{"formula": "bare TiN(100)", "case": "reaction [CH3S]* + Ru(EtCp)2 → EtCp* + [CH3S]Ru(EtCp) (Ru(EtCp)2 = bis(ethylcyclopentadienyl)ruthenium) at a full inhibitor layer of methanethiol (bound by MeSH → CH3S* + ½ H2; 6.2 per nm²), 1.78 nm² cell, gas at 10 Pa", "xc": "transition-state theory on r2SCAN+rVV10", "remark": "not checked against measurements; from a constrained structure, not a true saddle; the final products' energy is unknown; with estimated vibrations", "log10 of the net rate per site in s⁻¹, ignoring competing reactions (150 °C)": -64.8, "log10 of the net rate per site in s⁻¹, ignoring competing reactions (250 °C)": -52.6, "log10 of the net rate per site in s⁻¹, ignoring competing reactions (350 °C)": -44.3}
{"formula": "amorphous HfO2 with 6.7 OH per nm²", "case": "reaction O-H* + HfCp2Me2 → O-Hf(C5H5)Me2* + CpH (HfCp2Me2 = bis(cyclopentadienyl)dimethylhafnium) at a full inhibitor layer of (dimethylamino)trimethylsilane (bound by SiMe3(NMe2) + H* → SiC3H9* + C2H7N; 2.5 per nm²), 1.19 nm² cell, gas at 10 Pa", "xc": "transition-state theory on HSE06-D3(BJ)//r2SCAN+rVV10", "remark": "not checked against measurements; from a constrained structure, not a true saddle; one patch of a glass that a learned potential made; with estimated vibrations", "log10 of the net rate per site in s⁻¹, ignoring competing reactions (150 °C)": -22.6, "log10 of the net rate per site in s⁻¹, ignoring competing reactions (250 °C)": -18.8, "log10 of the net rate per site in s⁻¹, ignoring competing reactions (350 °C)": -16.2}
{"formula": "clean (111) facet of Cu", "case": "reaction [C6H6N]* + SiH2I2 → I* + [C6H6N]SiH2I at a full inhibitor layer of aniline (bound by aniline → C6H6N* + ½ H2; 5.4 per nm²), less one molecule per cell,, 1.48 nm² cell, gas at 10 Pa", "xc": "transition-state theory on r2SCAN+rVV10", "remark": "not checked against measurements; from a constrained structure, not a true saddle; the top may be a constrained point on the way into the layer; with estimated vibrations", "log10 of the net rate per site in s⁻¹, ignoring competing reactions (250 °C)": -4.3, "log10 of the net rate per site in s⁻¹, ignoring competing reactions (400 °C)": -3.1, "log10 of the net rate per site in s⁻¹, ignoring competing reactions (550 °C)": -2.3}
{"formula": "dried amorphous SiO2, with strained, exposed Si and 1.4 free OH per nm²", "case": "reaction O-H* + GeCl4 → O-GeCl3* + HCl, 1.45 nm² cell, gas at 10 Pa", "xc": "transition-state theory on r2SCAN+rVV10", "remark": "this method missed its lab check on sticking probabilities; one patch of a glass that a learned potential made; the slab has a lower form", "log10 of the net rate per site in s⁻¹, ignoring competing reactions (150 °C)": -6.4, "log10 of the net rate per site in s⁻¹, ignoring competing reactions (250 °C)": -5.3, "log10 of the net rate per site in s⁻¹, ignoring competing reactions (350 °C)": -4.5, "log10 of the net rate per site in s⁻¹, ignoring competing reactions (450 °C)": -3.9}
{"formula": "amorphous Al2O3 with 7.2 OH per nm²", "case": "reaction [C2H3O2]* + Ru(tmm)(CO)3 → [C2H3O2]Ru(tmm)(CO)2* + CO (Ru(tmm)(CO)3 = tricarbonyl(trimethylenemethane)ruthenium) at a full inhibitor layer of acetic acid (bound by AcOH + OH* → C2H3O2* + H2O; 5.4 per nm²), less one molecule per cell,, 1.11 nm² cell, gas at 10 Pa", "xc": "transition-state theory on HSE06-D3(BJ)//r2SCAN+rVV10", "remark": "not checked against measurements; an unconfirmed saddle; one patch of a glass that a learned potential made; the reference layer relaxed to a lower form; the slab has a lower form; with estimated vibrations", "log10 of the net rate per site in s⁻¹, ignoring competing reactions (150 °C)": -17.8, "log10 of the net rate per site in s⁻¹, ignoring competing reactions (250 °C)": -14.8, "log10 of the net rate per site in s⁻¹, ignoring competing reactions (350 °C)": -12.6}
{"formula": "amorphous Si3N4 with 4.3×10¹⁴ cm⁻² NH2 and 4.3×10¹⁴ cm⁻² NH", "case": "reaction CHO2* + H2 → HCOOH + H* at a full inhibitor layer of HCOOH (bound by HCOOH + NH2* → CHO2* + NH3; 4.3 per nm²), 1.16 nm² cell, gas at 10 Pa", "xc": "transition-state theory on rev-vdW-DF2//r2SCAN+rVV10", "remark": "r2SCAN+rVV10 missed its lab check on layers' densities and losses; its edge-sharing tetrahedra may be unusually reactive; one patch of a glass that a learned potential made; the loss may only thin the layer; the slab has a lower form", "log10 of the net rate per site in s⁻¹, ignoring competing reactions (150 °C)": -20.2, "log10 of the net rate per site in s⁻¹, ignoring competing reactions (250 °C)": -15.9, "log10 of the net rate per site in s⁻¹, ignoring competing reactions (350 °C)": -13.0, "log10 of the net rate per site in s⁻¹, ignoring competing reactions (450 °C)": -10.9}
{"formula": "clean (110) facet of Mo", "case": "reaction Mo(PhEt)2 → C16H19Mo* + H* (by C-H scission; Mo(PhEt)2 = bis(ethylbenzene)molybdenum) at a full inhibitor layer of butanal (bound by butanal → C4H7O* + ½ H2; 5.9 per nm²), less one molecule per cell,, 1.54 nm² cell, gas at 10 Pa", "xc": "transition-state theory on optB88-vdW//r2SCAN+rVV10", "remark": "not checked against measurements; assumes that the H is carried off; with estimated vibrations", "log10 of the net rate per site in s⁻¹, ignoring competing reactions (150 °C)": -12.2, "log10 of the net rate per site in s⁻¹, ignoring competing reactions (250 °C)": -10.3, "log10 of the net rate per site in s⁻¹, ignoring competing reactions (350 °C)": -9.0}
{"formula": "clean (0001) facet of Ru", "case": "reaction C5H7O2* + H2O → Hacac + OH* at a full inhibitor layer of acetylacetone (enol) (bound by Hacac → C5H7O2* + ½ H2; 2.5 per nm²), 1.57 nm² cell, gas at 10 Pa", "xc": "transition-state theory on r2SCAN+rVV10", "remark": "this method missed its lab check on layers' densities and losses; a higher saddle may lie on the way; the loss may only thin the layer", "log10 of the net rate per site in s⁻¹, ignoring competing reactions (150 °C)": -6.2, "log10 of the net rate per site in s⁻¹, ignoring competing reactions (250 °C)": -3.4, "log10 of the net rate per site in s⁻¹, ignoring competing reactions (350 °C)": -1.5, "log10 of the net rate per site in s⁻¹, ignoring competing reactions (450 °C)": -0.6}
{"formula": "clean (110) facet of W", "case": "reaction Hf(NMe2)4 → Hf(NMe2)3* + NMe2* (Hf(NMe2)4 = tetrakis(dimethylamido)hafnium) at a full inhibitor layer of 1,3-dimethylimidazol-2-ylidene (bound by IMe → C5H7N2* + ½ H2; 3.4 per nm²), 1.48 nm² cell, gas at 10 Pa", "xc": "transition-state theory on rev-vdW-DF2//r2SCAN+rVV10", "remark": "not checked against measurements; the product can fall back, so it assumes a further step that takes 1 s; with estimated vibrations", "log10 of the net rate per site in s⁻¹, ignoring competing reactions (150 °C)": -40.6, "log10 of the net rate per site in s⁻¹, ignoring competing reactions (250 °C)": -36.6, "log10 of the net rate per site in s⁻¹, ignoring competing reactions (350 °C)": -33.9}
{"formula": "non-crystalline TiO2 with 4.1 surface OH groups per square nanometer", "case": "reaction O-H* + Hf(NMe2)4 → O-Hf(NMe2)3* + HNMe2 (Hf(NMe2)4 = tetrakis(dimethylamido)hafnium) at a full inhibitor layer of aniline (bound by aniline + OH* → C6H6N* + H2O; 2.7 per nm²), 1.46 nm² cell, gas at 10 Pa", "xc": "transition-state theory on r2SCAN+rVV10", "remark": "not checked against measurements; a surface atom is drawn up, over an unknown barrier; one patch of a glass that a learned potential made; with estimated vibrations", "log10 of the net rate per site in s⁻¹, ignoring competing reactions (150 °C)": -1.2, "log10 of the net rate per site in s⁻¹, ignoring competing reactions (250 °C)": 2.4, "log10 of the net rate per site in s⁻¹, ignoring competing reactions (350 °C)": 2.9}